{"formula": "adsorbate-free Ir(111)", "case": "surface Ir atom (bonded to 9 Ir, and to N of the adsorbate; 0.1 Å above the adsorbate-free surface's top heavy atom; one of 2 alike) beside intact adsorbed SiMe2(NMe2)2, coverage 0.98 per nm²", "xc": "RPBE ΔSCF on r2SCAN+rVV10 geometries", "remark": "its lab check passed, but had no case like this", "Ir 4f7/2 BE (vs. EF, one-point calibration to experiment) [eV]": 60.58, "binding energy offset of the iridium 4f7/2 photoemission peak from the substrate's own peak [eV]": -0.23}